First-principles data

According to PET-OMAD-S+D3(BJ) (machine-learned potential), LiSn<sub>2</sub>I<sub>5</sub> (C2) (+1% uniaxial strain along [100]) has a volume of 34.6 Å³/atom.
At the hybrid DFT (HSE06) level, TaTiC2 (Pmmn) shows a volume of 10.5 Å³/atom.